DFT results

formula & system & method & remark & result \\
\hline
reaction Ir(Me-amd)(CO)2* + O* → Ir(CO)2* + CH3NC(CH3)(O)NCH3* on Ir(111) precovered with 7.4 O per nm² & 1.61 nm² cell, Me-amd: N,N'-dimethylacetamidinate & harmonic transition-state theory on rev-vdW-DF2 & this method missed its lab check on clean surfaces' barriers; the barrier may be too high, as the path starts above the reactants' lowest state; a lower path may have been missed; only an estimate, as no saddle converged; may be too fast, as any rise to the separated fragments isn't counted & log10 of the forward rate constant in s⁻¹ (200 °C, per site at unit coverages) -7.8; log10 of the forward rate constant in s⁻¹ (300 °C, per site at unit coverages) -3.7; log10 of the forward rate constant in s⁻¹ (400 °C, per site at unit coverages) -0.7 \\
bond scission in Al(C$_2$H$_5$)$_3$* giving Al(C$_2$H$_5$)$_2$* and C$_2$H$_5$* on the Al-terminated (110) facet of Al$_3$Ti bearing 17.1 Al adatoms per nm² & supercell area of 1.4 nm² & harmonic transition-state theory on optB88-vdW//rev-vdW-DF2 & the same calculation in rev-vdW-DF2 missed its lab check on clean surfaces' barriers; the surface itself rearranges; may be too fast, as any rise to the separated fragments isn't counted & log10 of the forward rate constant in s⁻¹ (200 °C) 11.6; log10 of the forward rate constant in s⁻¹ (300 °C) 11.8; log10 of the forward rate constant in s⁻¹ (400 °C) 12.0; log10 of the reaction probability per collision from the gas (300 °C) 0.0 \\
reaction Al(CH3CH(CH2)CH3)2(dmap)* → Al(CH3CH(CH2)CH3)(dmap)* + CH3CH(CH2)CH3* on Al-terminated NiAl(100) & dmap: 1-dimethylamino-2-propoxide & harmonic transition-state theory on optB88-vdW//rev-vdW-DF2 & the same calculation in rev-vdW-DF2 missed its lab check on barriers & log10 of the forward rate constant in s⁻¹ (200 °C) 7.3; log10 of the forward rate constant in s⁻¹ (300 °C) 8.2; log10 of the forward rate constant in s⁻¹ (400 °C) 8.8; log10 of the backward rate constant in s⁻¹ (300 °C, per site at unit coverages) 2.7; log10 of the reaction probability per collision from the gas (300 °C) 0.0 \\
dissociation of adsorbed CHCHCHCHCH into adsorbed CHCHCCHCH and H on the Co/Si-terminated CoSi$_2$(110) surface & - & harmonic transition-state theory on r2SCAN+rVV10//rev-vdW-DF2 & the same calculation in rev-vdW-DF2 missed its lab check on barriers & log10 of the forward rate constant in s⁻¹ (200 °C) 9.7; log10 of the forward rate constant in s⁻¹ (300 °C) 10.3; log10 of the forward rate constant in s⁻¹ (400 °C) 10.7; log10 of the backward rate constant in s⁻¹ (300 °C, per site at unit coverages) 1.3 \\
reaction Ru(CH2CHCHCH2)(PhEt)* + O* → Ru(CH2CHCHCH)(PhEt)* + OH* on Ru(10-15) precovered with 5.9 O per nm² & 1.69 nm² cell, PhEt: ethylbenzene & harmonic transition-state theory on r2SCAN+rVV10//rev-vdW-DF2 & the same calculation in rev-vdW-DF2 missed its lab check on clean surfaces' barriers; the layer rearranges into a higher form than its reference, and a lower one may exist; the search may have missed a lower arrangement of the layer; may be too fast, as any rise to the separated fragments isn't counted & log10 of the forward rate constant in s⁻¹ (200 °C, per site at unit coverages) 1.7; log10 of the forward rate constant in s⁻¹ (300 °C, per site at unit coverages) 3.6; log10 of the forward rate constant in s⁻¹ (400 °C, per site at unit coverages) 5.0 \\
N$_2$O(ads) → N$_2$(ads) + O(ads) on Mo(110) at a CH$_2$CHCHCH$_2$ precoverage of 1.8 nm⁻² & supercell area of 1.12 nm² & harmonic transition-state theory on RPBE//rev-vdW-DF2 & the layer rearranges into a higher form than its reference, and a lower one may exist; an adsorbed state may be short-lived; it may split as it lands; the layer has a lower arrangement that the search missed; no saddle, as the path falls straight to the products & log10 of the forward rate constant in s⁻¹ (200 °C) 12.8; log10 of the forward rate constant in s⁻¹ (300 °C) 12.8; log10 of the forward rate constant in s⁻¹ (400 °C) 12.8 \\
CC(O)CHC(O)O* → OC(O)CHCO* + C* on Pt(111) & - & harmonic transition-state theory on r2SCAN+rVV10//rev-vdW-DF2 & the same calculation in rev-vdW-DF2 missed its lab check on barriers & log10 of the forward rate constant in s⁻¹ (200 °C) 5.6; log10 of the forward rate constant in s⁻¹ (300 °C) 7.0; log10 of the forward rate constant in s⁻¹ (400 °C) 8.0; log10 of the backward rate constant in s⁻¹ (300 °C, per site at unit coverages) 2.4 \\
the reaction Rh(acac)(cod)* → Rh(cod)* + acac* on Rh(211) precovered with 1.1 acac per nm² & 1.78 nm² cell, acac: acetylacetonate, cod: 1,5-cyclooctadiene & harmonic transition-state theory on r2SCAN+rVV10//rev-vdW-DF2 & the same calculation in rev-vdW-DF2 missed its lab check on clean surfaces' barriers; the barrier may be far too high, as the path may not begin at the reactant's lowest pose; the slab's lower magnetic state isn't used; may be too fast, as any rise to the separated fragments isn't counted & log10 of the forward rate constant in s⁻¹ (200 °C) -4.5; log10 of the forward rate constant in s⁻¹ (300 °C) -1.2; log10 of the forward rate constant in s⁻¹ (400 °C) 1.1; log10 of the reaction probability per collision from the gas (300 °C, if the layer doesn't block it) 0.0 \\
dissociation of adsorbed CHC into adsorbed C2 and H on the Si/Ti-terminated Ti$_5$Si$_3$(0001) surface & - & harmonic transition-state theory on RPBE//rev-vdW-DF2 & the program warned about an electronic state & log10 of the forward rate constant in s⁻¹ (200 °C) -0.5; log10 of the forward rate constant in s⁻¹ (300 °C) 1.9; log10 of the forward rate constant in s⁻¹ (400 °C) 3.6 \\
Co(CO)(NO)* dissociation into Co(NO)* and CO* on the Al/Co-terminated CoAl(110) surface & - & harmonic transition-state theory on rev-vdW-DF2 & this method missed its lab check on barriers; a ligand is bound by another atom than usual & log10 of the forward rate constant in s⁻¹ (200 °C) 10.4; log10 of the forward rate constant in s⁻¹ (300 °C) 11.1; log10 of the forward rate constant in s⁻¹ (400 °C) 11.6 \\
reaction Hf(CH3O)(MeCp)2(CH3)(NH)* → Hf(CH3O)(MeCp)2(NH)* + CH3* on Hf/N-terminated HfN(100) & - & harmonic transition-state theory on RPBE//rev-vdW-DF2 & - & log10 of the forward rate constant in s⁻¹ (200 °C) 6.3; log10 of the forward rate constant in s⁻¹ (300 °C) 7.5; log10 of the forward rate constant in s⁻¹ (400 °C) 8.3; log10 of the backward rate constant in s⁻¹ (300 °C, per site at unit coverages) 1.4 \\
Al(CH$_3$)$_3$I* → Al(CH$_3$)$_2$I* + CH$_3$* on the Al/Cu-terminated η2-CuAl(001) surface, indexed with b < c < a & - & harmonic transition-state theory on r2SCAN+rVV10//rev-vdW-DF2 & the same calculation in rev-vdW-DF2 missed its lab check on barriers & log10 of the forward rate constant in s⁻¹ (200 °C) 8.5; log10 of the forward rate constant in s⁻¹ (300 °C) 9.3; log10 of the forward rate constant in s⁻¹ (400 °C) 9.9; log10 of the backward rate constant in s⁻¹ (300 °C, per site at unit coverages) 2.7 \\